Calculated properties

## Ca4Zn3Cd in Fmmm
r²SCAN results
volume: 25.3 Å³/atom